Calculated properties

tetragonal Co$_{2}$Ni$_{2}$GeSi [P4mm] by HSE06 (remark: doubtful; without LO-TO splitting) → highest-frequency Γ mode without LO–TO splitting 385 1/cm
TiSi4C5 [R3m] by PBEsol (remark: without LO-TO splitting) → highest-frequency Γ mode without LO–TO splitting 882 1/cm
B2Al2AsSb3 [Fmm2] by PBEsol (remark: without LO-TO splitting) → highest-frequency Γ mode without LO–TO splitting 546 1/cm
rhombohedral Pb$_{5}$STe$_{4}$ [R-3m] by GFN1-xTB (tight binding) (remark: without LO-TO splitting) → highest-frequency Γ mode without LO–TO splitting 256 1/cm
tetragonal ScPdLiAl [I-4m2] by BEEF-vdW (remark: without LO-TO splitting) → highest-frequency Γ mode without LO–TO splitting 442 1/cm
tetragonal Ir$_{8}$Ag [I4/mmm] by PBEsol (remark: without LO-TO splitting) → highest-frequency Γ mode without LO–TO splitting 196 1/cm
orthorhombic TaNbNiAl$_{5}$ [Pmm2] by MACE-MPA-0 (machine-learned potential) (remark: without LO-TO splitting) → highest-frequency Γ mode without LO–TO splitting 381 1/cm
SrPt2Zn3 [Cmcm] by PET-OMat-S (machine-learned potential) (remark: without LO-TO splitting) → highest-frequency Γ mode without LO–TO splitting 247 1/cm
tetragonal MnCd$_{2}$ [P4/mmm] by PET-OMat-S (machine-learned potential) (remark: not the ground state; without LO-TO splitting) → highest-frequency Γ mode without LO–TO splitting 206 1/cm
orthorhombic PtCo$_{5}$Al$_{6}$ [Cmmm] by SevenNet-l3i5 (machine-learned potential) (remark: without LO-TO splitting) → highest-frequency Γ mode without LO–TO splitting 381 1/cm
tetragonal LuZrN$_{2}$ [P4/mmm] by AM05 (remark: without LO-TO splitting) → highest-frequency Γ mode without LO–TO splitting 511 1/cm
UIrSb [F-43m] by MACE-MPA-0 (machine-learned potential) (remark: without LO-TO splitting) → highest-frequency Γ mode without LO–TO splitting 145 1/cm
tetragonal TiNi$_{4}$Cu$_{5}$ [P4/mmm] by PET-OMat-S (machine-learned potential) (remark: without LO-TO splitting) → highest-frequency Γ mode without LO–TO splitting 262 1/cm
tetragonal MgLi$_{2}$SnSe$_{4}$ [I-4] by PET-MAD-S 1.6 (machine-learned potential) (remark: without LO-TO splitting) → highest-frequency Γ mode without LO–TO splitting 343 1/cm
tetragonal MnNi$_{6}$In [P4/mmm] by SevenNet-0 (machine-learned potential) (remark: without LO-TO splitting) → highest-frequency Γ mode without LO–TO splitting 248 1/cm
hexagonal Mn$_{5}$Ni [P-62m] by PBEsol (remark: without LO-TO splitting) → highest-frequency Γ mode without LO–TO splitting 303 1/cm
tetragonal CoNi$_{2}$In$_{3}$ [P4/mmm] by SevenNet-0 (machine-learned potential) (remark: without LO-TO splitting) → highest-frequency Γ mode without LO–TO splitting 170 1/cm
trigonal In$_{3}$Ga$_{4}$BSb$_{8}$ [P3m1] by PET-OMAD-S (machine-learned potential) (remark: without LO-TO splitting) → highest-frequency Γ mode without LO–TO splitting 508 1/cm
cubic Co$_{4}$Mn$_{3}$Fe [Im-3m] by MEAM (force field) (remark: without LO-TO splitting) → highest-frequency Γ mode without LO–TO splitting 307 1/cm
Zr3TiN [Pm-3m] by N12 (remark: without LO-TO splitting) → highest-frequency Γ mode without LO–TO splitting 543 1/cm
triclinic Sc$_{3}$AuO$_{6}$ [P-1] by MACE-MPA-0 (machine-learned potential) (remark: without LO-TO splitting) → highest-frequency Γ mode without LO–TO splitting 625 1/cm
hexagonal TlGaSSe [P6$_{3}$mc] by MACE-MPA-0+D3(BJ) (machine-learned potential) (remark: without LO-TO splitting) → highest-frequency Γ mode without LO–TO splitting 280 1/cm
rhombohedral CuAgSn$_{6}$ [R-3] by r2SCAN (remark: without LO-TO splitting) → highest-frequency Γ mode without LO–TO splitting 190 1/cm
tetragonal Ti$_{2}$Nb$_{2}$MoNi [P4mm] by SevenNet-l3i5 (machine-learned potential) (remark: without LO-TO splitting) → highest-frequency Γ mode without LO–TO splitting 218 1/cm